Computed values

PET-OMat-S (machine-learned potential) predicts that a (010)-oriented surface of ZrIn₂Te₃ (space group C2/m) (19.2 Å slab) has a surface energy of 0.4 J m⁻². HISS gives a (112̄0)-oriented surface of Y₂MgGeO₆ (space group R3̄) (8.1 Å slab) (remark: doubtful: it includes the strain energy of another functional's geometry) a surface energy of 1.2 J m⁻². DFT-r2SCAN predicts that the (010) surface of YWN3 (space group Pmc21) (5.9 Å film) has a surface energy of 0.9 J m⁻². DFT-r2SCAN gives a (110)-oriented surface of MnCrVTi (space group P4mm) (4.1 Å slab) (remark: doubtful: the cells may be in different spin or electronic states, so their differences needn't come from the stated change) a surface energy of 2.8 J m⁻². PBEsol+U predicts that a (101̄0)-oriented surface of CrAg₂O₂ (space group P3̄m1) (7.6 Å slab) (remark: doubtful: it includes the strain energy of another functional's geometry) has a surface energy of 1.2 J m⁻². DFT-HSE06 predicts that a (101̄0)-oriented surface of Cu₄ZrMg₃ (space group R3̄m) (3.8 Å slab) (remark: doubtful: it includes the strain energy of another functional's geometry) has a surface energy of 1.4 J m⁻². DFT-r2SCAN predicts that the (10-11) surface of IrRh4 (space group R-3m) (4.6 Å film) has a surface energy of 2.7 J m⁻². DFT-r2SCAN predicts that a (100)-oriented surface of PtCaGeSi₂ (space group I4mm) (6.4 Å slab) has a surface energy of 0.9 J m⁻². PET-OMAD-S+D3(BJ) (machine-learned potential) gives a (101̄0)-oriented surface of NiSrO₃ (space group P6₃mc) (18.5 Å slab) a surface energy of 1.0 J m⁻². DFT-HSE06 predicts that a (010)-oriented surface of HfY₅P₆ (space group C2/m) (11.7 Å slab) (remark: doubtful: it includes the strain energy of another functional's geometry) has a surface energy of 1.5 J m⁻². DFT-PBEsol predicts that the (010) surface of W2CoNi (space group C2/m) (8.3 Å film) has a surface energy of 2.9 J m⁻². HSE03 predicts that a (110)-oriented surface of Al₂Au₂U (space group Cmme) (4.3 Å slab) (remark: not the ground state; doubtful: it includes the strain energy of another functional's geometry) has a surface energy of 1.3 J m⁻². MACE-MPA-0 (machine-learned potential) gives a (101)-oriented surface of Ga₂Ni₄Sr (space group I4/mcm) (5.2 Å slab) a surface energy of 1.1 J m⁻². DFT-r2SCAN predicts that a (001)-oriented surface of Au₂PdHf (space group Pmmn) (20.0 Å slab) has a surface energy of 1.4 J m⁻². optB86b-vdW gives a (100)-oriented surface of SnTe₅ (space group P2/m) (11.0 Å slab) (remark: doubtful: it includes the strain energy of another functional's geometry) a surface energy of 0.4 J m⁻². DFT-PBEsol predicts that a (010)-oriented surface of In₂SrBa₂As₄ (space group C2/m) (4.3 Å slab) has a surface energy of 0.6 J m⁻². DFT-HSE06 gives a (010)-oriented surface of ZnHg₃S₄ (space group Cm) (6.1 Å slab) a surface energy of 0.3 J m⁻². DFT-PBEsol gives the (110) surface of W2IrPt (space group P4/mmm) (7.7 Å film) a surface energy of 3.4 J m⁻². DFT-PBEsol predicts that a (110)-oriented surface of CrW₄Ta₃ (space group P4/mmm) (4.5 Å slab) has a surface energy of 3.2 J m⁻². r²SCAN-L predicts that a (110)-oriented surface of RhTi₂S₄ (space group C2/m) (9.7 Å slab) (remark: doubtful: it includes the strain energy of another functional's geometry) has a surface energy of 0.8 J m⁻². DFT-r2SCAN gives a (112̄0)-oriented surface of CuNiSb₂ (space group P3̄m1) (6.1 Å slab) a surface energy of 0.9 J m⁻². DFT-PBEsol gives a (110)-oriented surface of RbSb₂Se₄ (space group P1̄) (10.6 Å slab) a surface energy of 0.2 J m⁻². PET-OMat-S (machine-learned potential) predicts that a (010)-oriented surface of Bi₂PdCs₂ (space group Cmcm) (15.1 Å slab) has a surface energy of 0.1 J m⁻². DFT-PBEsol gives a (112̄0)-oriented surface of Al₃InP₂As₂ (space group R3m) (8.0 Å slab) a surface energy of 0.8 J m⁻².